First-principles data

compound, symmetry, case, functional, result
Ga2InCa5, Fmmm, "neutral In interstitial (In(i)), supercell of 32 atoms", HSE06, density of states within about 0.4 eV of the Fermi energy 0.509 states/eV per atom
HfTaAu, P4/nmm, -, r2SCAN, formation energy per atom -0.35 eV per atom